With PBEsol on rescaled r2SCAN geometries (VASP), we obtain for one P atom replacing one Si atom at the (3,1)-type single Shockley SF on (0001) in SiC (P6$_{3}$mc) (4H polytype, Zhdanov numbers counted towards the Si face, charge +1) (remark: not checked against measurements; uncertain by about 0.005 eV from the potential step across the fault) an energy change on moving the guest from a bulk cubic site on its lower-energy side of the polar fault to the site nearest the fault plane (negative if bound) of 0.039 eV and an energy change on moving the guest from a bulk cubic site on its lower-energy side of the polar fault to the lowest-energy site near the fault (negative if bound) of -0.001 eV.
Calculations on Ru-site Pt at the energy barrier top for 1/3[1-100] shear on (0001) in Ru (P6$_{3}$/mmc) with RPBE on r2SCAN geometries (remark: not checked against measurements; the reference site may not be converged) yield a ΔE$_{seg}$ (site adjacent to the fault plane, nearest position, negative = segregation favored) of -0.328 eV.